DFT results

HSE06-D3(BJ)//r2SCAN+rVV10 gives the reaction O-H* + TiCl4 → O-TiCl3* + HCl (first ligand exchange) on Si<sub>0.5</sub>Ge<sub>0.5</sub>(100), each dimer Si-OH/Ge-H, with the orientation alternating between the two sides of the row (in-plane supercell area 1.22 nm²) (remark: r2SCAN+rVV10 missed its lab check on barriers; one random arrangement of the alloy) an E<sub>a</sub> from the adsorbed state of 0.60 eV, an energy of the transition state above the separated reactants of -0.39 eV, a reverse activation energy from the adsorbed products of 0.44 eV and an energetic span δE, max(E<sub>j</sub> − E<sub>i</sub>) with state j after state i, desorption included of 0.60 eV.

HSE06-D3(BJ)//r2SCAN+rVV10 with a ωB97M-V cluster correction gives the reaction O-Si(SiCl3)(OH)2* + H2O → O-Si(OH)3* + SiHCl3 (co-reactant's ligand exchange; following O-H* + Si2Cl6 → O-Si(SiCl3)Cl2* + HCl and then O-Si(SiCl3)Cl2* + H2O → O-Si(SiCl3)Cl(OH)* + HCl and then O-Si(SiCl3)Cl(OH)* + H2O → O-Si(SiCl3)(OH)2* + HCl; the grafted Si is bonded to one O of the surface; SiCl3 = trichlorosilyl) on α-cristobalite SiO<sub>2</sub>(101) at a hydroxyl coverage of 4.9 nm⁻² (one OH per silanol Si) (A<sub>cell</sub> = 1.63 nm²) (remark: r2SCAN+rVV10 missed its lab check on barriers; a higher saddle may lie on the way) an activation energy E<sub>a</sub> measured from the adsorbed state of 1.10 eV, a ΔE<sub>TS</sub> (vs. separated reactants) of 0.34 eV and a reverse activation energy relative to the adsorbed products of 1.97 eV.

rev-vdW-DF2//r2SCAN+rVV10 predicts that the reaction Si-N-H* + BCl3 → Si-N-BCl2* + HCl (next cycle's ligand exchange; following N-H* + SiCl4 → N-SiCl3* + HCl and then N-SiCl3* + NH3 → N-SiCl2(NH2)* + HCl and then N-SiCl2(NH2)* + NH3 → N-SiCl(NH2)2* + HCl and then N-SiCl(NH2)2* + NH3 → N-Si(NH2)3* + HCl; the grafted Si is bonded to one NH of the surface) on β-Si3N4(0001) with 6.0 NH2 and 6.0 NH per nm² (1.50 nm² cell) (remark: r2SCAN+rVV10 missed its lab check on barriers) has an activation energy E<sub>a</sub> measured from the adsorbed state of 0.97 eV, a ΔE<sub>TS</sub> (vs. separated reactants) of -0.73 eV, a reverse activation energy relative to the adsorbed products of 0.15 eV and an overall barrier height including desorption, max(E<sub>j</sub> − E<sub>i</sub>) over all states i and later states j of 1.11 eV.

rev-vdW-DF2//r2SCAN+rVV10 gives the etch step (*Ge)2(*GeH)GeF + HF(g) + NH3(g) → (*Ge)2GeF2 + *GeH2 + NH3(g) (HF breaking the Ge-Ge dimer bond, with NH3 as the proton's relay) on Ge(100)-2×1 with the dangling bond of every dimer atom saturated by one H (A<sub>cell</sub> = 1.28 nm²) (remark: r2SCAN+rVV10 missed its lab check on barriers) an E<sub>a</sub> (from the adsorbed state) of 0.79 eV and a maximum energy increase from any state to any later state along the reaction path, counting desorption of 0.79 eV.

RPBE//r2SCAN+rVV10 gives the reaction CoCp2 → Co(C5H5)* + C5H5* (dissociative adsorption) on uncovered Ru(0001) surface (in-plane supercell area 1.01 nm²) (remark: r2SCAN+rVV10 missed its lab check on barriers; a lower path may exist; the saddle may be that of another motion) an E<sub>a</sub> from the adsorbed state of 0.64 eV and an energy of the transition state above the separated reactants of 0.67 eV.

r2SCAN+rVV10 predicts that the reaction AlCl3(g) + NH2* → NH(AlCl2)* + HCl(g) (exchange with a surface group; the two bonds swap partners) at a surface In atom on otherwise adsorbate-free InN(10-10) surface (with an H-terminated N neighbour, 1.61 nm² supercell) (remark: not checked against measurements; a higher saddle may lie on the way; other bonds change too; the surface rearranged as it relaxed) has an activation energy from an intermediate of 2.07 eV, an energy of the transition state above the separated reactants of -2.29 eV, a reverse activation barrier with an intermediate as starting state of 1.93 eV and an energetic span δE, max(E<sub>j</sub> − E<sub>i</sub>) with state j after state i, desorption included of 2.82 eV.

HSE06-D3(BJ)//r2SCAN+rVV10 with a ωB97M-V cluster correction gives the etch step Cl2(g) → Cl (on the site's neighbour Si) + Cl (on the site's own Si), with the surface's Si-Si parted (the first reaction of Cl2 near the Si-Si back bond of (*O)(*Si)(*SiCl)SiCl; O inserted in one of its back bonds) on Si(100)-2×1 with the dangling bond of every dimer atom saturated by one Cl (A<sub>cell</sub> = 1.18 nm²) (remark: r2SCAN+rVV10 missed its lab check on barriers; another bond may react more easily) an E<sub>a</sub> (from the adsorbed state) of 1.01 eV, a ΔE<sub>TS</sub> vs. isolated reactants of 0.83 eV, a backward barrier of 3.30 eV and an effective barrier (largest energy rise from an earlier to a later state along the pathway) of 1.01 eV.

HSE06-D3(BJ)//r2SCAN+rVV10 predicts that the reaction C2H5* + H* → C2H6(g) (recombinative desorption) at two bonded surface atoms (In-C2H5 and Sb-H) on otherwise adsorbate-free InSb(110) surface (in-plane supercell area 1.80 nm²) (remark: r2SCAN+rVV10 missed its lab check on barriers) has a forward activation energy of 1.33 eV and a reverse activation energy from the adsorbed products of 2.28 eV.